{"formula": "Sn2PtSe6", "sg": "P-31m", "xc": "DFT-LDA", "remark": "doubtful: it relaxed to a cell whose proportions differ from the given one's by over 8%", "elastic constant C44 [GPa]": 12.23, "Poisson's ratio (Hill average)": 0.303}